| compound | case | functional | remark | computed mean energy of the second-lowest Se p level in the gap (above the valence band edge) [eV] | computed bottom of the second-lowest Se p level in the gap (above the valence band edge) [eV] | computed top of the second-lowest Se p level in the gap (above the valence band edge) [eV] | filling of the second-lowest Se p level in the gap [%] | share on Se of the second-lowest Se p level in the gap [%] |
|---|---|---|---|---|---|---|---|---|
| In2O3 (Ia-3) with Se on 4.17% of the O sites (1.9×10²¹ cm⁻³) | periodic array of neutral dopants, at the undoped r2SCAN lattice, no spin-orbit coupling | HSE06 on r²SCAN geometries | not checked against measurements | 0.89 | 0.88 | 0.90 | 100 | 34 |